First-principles data

Q: What does ωB97M-V//ωB97X-D3(BJ) give for the gas-phase dissociation MoF5(NiPr2) → MoF5 + NiPr2 (remark: not checked against measurements)?
A: The D_0 is 1.80 eV.